{"compound": "the reaction Al(CH3CH(CH2)CH3)Br* → Al(CH3CH(CH2)CH3)* + Br* on Al/Sc-terminated Al3Sc(111)", "method": "harmonic transition-state theory on RPBE//rev-vdW-DF2", "log10 of the forward rate constant in s⁻¹ at 200 °C": 11.5, "log10 of the forward rate constant in s⁻¹ at 300 °C": 11.7, "log10 of the forward rate constant in s⁻¹ at 400 °C": 11.8, "log10 of the reverse rate constant in s⁻¹ at 300 °C, per site at unit coverages": 10.9}
{"compound": "CuAl2", "space_group": "I4/mcm", "system": "Nb on Al's site", "method": "DFT (r2SCAN)", "remark": "not checked against measurements", "relative formation energy of Nb (most stable site = 0) under extreme Cu-rich conditions, at which a native defect forms at no energy cost [eV]": 0.00, "relative formation energy of Nb (most stable site = 0) under extreme Al-rich conditions, at which a native defect forms at no energy cost [eV]": 0.00, "formation energy relative to the most stable Nb site, at the midpoint of the chemical potential range [eV]": 0.00}
{"compound": "Ge", "space_group": "Fd3̄m", "system": "in shear on (111) along [1-10], other stresses relaxed", "method": "RPBE", "remark": "the same calculation in r2SCAN missed its lab check", "ideal shear strength (first maximum of the true stress) [GPa]": 5.65}
{"compound": "amorphous Ga₂O₃", "system": "Ga atom (bonded to 5 O; 3.57 Å from the defect) at interstitial H (charge -1; as H on metal; nearest metals Ga at 1.5 Å, Ga at 2.3 Å, Ga at 3.0 Å, Ga at 3.4 Å and Ga at 3.5 Å)", "method": "HSE06 on r2SCAN geometries", "remark": "such values missed their lab check; a learned potential made the glass; usually not the lowest form at this charge; includes a lasting rearrangement of the glass", "C_Q (e²qQ/h) of ⁷¹Ga [MHz]": -11.5}
{"compound": "bare Co(0001) slab", "system": "reaction [C2H5O]* + Hf(NMe2)4 → NMe2* + [C2H5O]Hf(NMe2)3 (Hf(NMe2)4 = tetrakis(dimethylamido)hafnium) at a full inhibitor layer of ethanol (bound by EtOH → C2H5O* + ½ H2; 5.4 per nm²), 1.47 nm² cell", "method": "rev-vdW-DF2//r2SCAN+rVV10", "remark": "not checked against measurements; the separated products may be too high", "ΔE_rxn (separated reactants → separated products) [eV]": 0.29}
{"compound": "wurtzite GaN with Y on 50% of the cation sites", "system": "stress-free, one quasi-random Ga24Y24N48 cell, single domain", "method": "hybrid DFT (HSE06)", "remark": "not checked against measurements", "stress-form piezoelectric constant (e33) [C/m²]": 2.53, "stress-form piezoelectric constant (e31) [C/m²]": -0.69, "stress-form piezoelectric constant (e15) [C/m²]": -0.15, "e31,f [C/m²]": -2.46}
{"compound": "bare Mo(110)", "system": "reaction MoOCl4 → MoOCl4* (between the inhibitors) at a full inhibitor layer of butanethiol (bound by BuSH → C4H9S* + ½ H2; 5.9 per nm²), 1.54 nm² cell, gas at 10 Pa", "method": "transition-state theory on r2SCAN+rVV10", "remark": "not checked against measurements; each molecule is taken to wait as the bound ion; from a constrained structure, not a true saddle; the adsorbed precursor is ionized, so this holds only at about one per cell; the inhibitors move aside, over an unknown barrier; the top may be a constrained point on the way into the layer; with estimated vibrations", "log10 of the net rate per site in s⁻¹ at 250 °C, ignoring competing reactions": -10.0, "log10 of the net rate per site in s⁻¹ at 400 °C, ignoring competing reactions": -5.1, "log10 of the net rate per site in s⁻¹ at 550 °C, ignoring competing reactions": -2.7}
{"compound": "amorphous SiO₂ with 4.1 OH/nm²", "system": "reaction O-H* + Hf(NMe2)4 → O-Hf(NMe2)3* + HNMe2 (Hf(NMe2)4 = tetrakis(dimethylamido)hafnium) at a full inhibitor layer of benzotriazole (bound by benzotriazole + OH* → C6H4N3* + H2O; 2.1 per nm²), 1.45 nm² cell", "method": "r2SCAN+rVV10", "remark": "one patch of a glass that a learned potential made; the slab has a lower form", "atoms-in-molecules (AIM) charge of the reacting Hf atom at the transition state [e]": 2.45, "atoms-in-molecules (AIM) charge of the reacting N atom at the transition state [e]": -1.25}